r²SCAN run on Al3CN2Zr6 [C2/m, monoclinic] finished: average Zr-site bond length (3 nearest neighbors) = 2.278 Å
r²SCAN run on Hf2N2VZr [Pm, monoclinic] finished: average Zr-site bond length (3 nearest neighbors) = 2.262 Å
r²SCAN run on CVZr [P2_1/m, monoclinic] finished: average Zr-site bond length (3 nearest neighbors) = 2.291 Å
r²SCAN run on C2NbW2Zr [Pm, monoclinic] finished: average Zr-site bond length (3 nearest neighbors) = 2.278 Å